DFT results

Bi2NaNbO6 in P2_1/c, (010)-oriented surface, 6.0 Å thin film | hybrid DFT (HSE06) | mean nearest-neighbor separation: 2.004 angstrom | slab thickness between the outermost nuclei: 5.457 angstrom | minimum nearest-neighbour distance: 1.795 angstrom
HfTe5 in Cmcm, substitutional Sc impurity at the Hf site, substitution level 1/6 | PET-OMAD-S (machine-learned potential) (remark: doubtful: it includes the strain energy of another functional's geometry) | ΔE_sub: -0.3 eV
Co3Mn4Rh in I4/mmm, (100)-oriented surface, 4.0 Å thin film | AM05 | work function Φ: 3.7 eV
Cd6SSeTe4 in P3m1, neutral Cd vacancy (site 6 of 6), 36-atom cell, from the pure elements | PET-OMat-S+D3(BJ) (machine-learned potential) | ΔEf: 3.0 eV